Computed values

With ωB97X-D3(BJ), we obtain for the gas-phase ligand exchange RhCl3 + SiH2I2 → RhCl2I + SiH2ClI (remark: a ground state's spin is unsure) a length of the reacting Rh–Cl bond in the first reactant of 2.16 Å, a Mayer bond order of the first reactant's reacting rhodium–chlorine bond of 1.09 and a Rh Hirshfeld charge (first reactant) of 0.47 e.